crystal & symmetry & case & method & Seebeck coefficient at 300 K and an electron concentration of 10¹⁸ cm⁻³ in the constant relaxation time approximation [μV K⁻¹] & S (CRTA, p = 10¹⁸ cm⁻³, T = 300 K) [μV K⁻¹] \\
\hline
Na$_{4}$CuAgSb$_{2}$ & C2/m & temperature: 300, doping: 18 & a constant relaxation time in r²SCAN with spin-orbit coupling & -376 & 437 \\
ordered ZnSiAs$_{1.5}$P$_{0.5}$ & Fmm2 & temperature: 300, doping: 18 & a constant relaxation time in r²SCAN with spin-orbit coupling & -338 & 413 \\